ZrHfSbAs [P-6m2] | r²SCAN | stiffness coefficient c11 169 GPa | stiffness coefficient c12 79.9 GPa | stiffness coefficient c13 92.2 GPa | stiffness coefficient c33 190 GPa | stiffness coefficient c44 110 GPa
K2MgTe2 [Ibam] | r²SCAN+rVV10 | electron effective mass along [001] 0.25 m_0 | electron effective mass m_e* along the a direction 0.25 m_0 | b-axis electron effective mass 0.28 m_0
AgAuF7 [Pnma] | r²SCAN | electron effective mass m_e* along the a direction 1.3 m_0 | b-axis electron effective mass 14 m_0 | electron effective mass along [001] 19 m_0
hexagonal LaBr3 [P63/m] | r²SCAN + SOC | spin-splitting energy ΔE (VB) 0.00 meV | spin-splitting parameter α of the valence band 0.00 eV Å | spin splitting Δ_CB 0.00 meV | spin-splitting strength α in the conduction band 0.00 eV Å